Simulation summary

amorphous Al2O3 between TaN(001) electrodes with 4.8 more O per nm², N vacancy (in the electrode's outer plane; nearest its centre are Ta at 1.8 Å, Ta at 2.2 Å and Ta at 2.2 Å) in a stack by PBEsol on r²SCAN geometries (remark: atoms' shifts narrowly missed their lab check; one small model of the interface; the stack has a lower, rebuilt form) -> defect-induced Ta 4f BE shift in the initial-state approximation (one atom, 1.8 Å from the defect center) -0.22 eV, initial-state Ta 4f core-level shift (CLS) in binding energy due to the defect for a single atom at 2.2 Å from its centre (lower in value of 2 inequivalent sites there) -0.24 eV, defect-induced ΔE_B(Ta 4f) (initial state, one atom 2.2 Å from the defect center, higher of 2 distinct values there) -0.13 eV, defect-induced initial-state Ta 4f binding-energy shift averaged over 2 atoms 2.3 Å from the defect center -0.39 eV, defect-induced O 1s BE shift in the initial-state approximation (one atom, 2.7 Å from the defect center) 0.36 eV, defect-induced O 1s BE shift in the initial-state approximation (one atom, 2.9 Å from the defect center) 0.13 eV